First-principles data

HSE06@PBE gives HfZrSnS$_6$ (P3m1) a calculated band-gap energy of 1.71 eV.
LDA predicts that TiAu (Pmma) (at 9 GPa) has a calculated band-gap energy of 0.00 eV.